Calculations on Ag1 In1 Mn1 Zn1 in P4mm, tetragonal with PBEsol (remark: doubtful: it relaxed to a cell whose proportions differ from the given one's by over 8%) yield an elastic constant C12 of 56.30 GPa, an elastic constant C13 of 82.21 GPa, an elastic constant C33 of 119.1 GPa, an elastic constant C44 of 48.07 GPa, a largest spin moment on one atom of 2.923 μB and a Poisson's ratio (Hill average) of 0.329.

With PBEsol, we obtain for Ir1 Pr1 Si1 in P4/nmm, tetragonal an elastic constant C12 of 91.05 GPa, an elastic constant C13 of 44.60 GPa, an elastic constant C33 of 134.2 GPa, an elastic constant C44 of 28.35 GPa, a Poisson's ratio (Hill average) of 0.269 and a longitudinal speed of sound in a polycrystal of 4.037 km/s.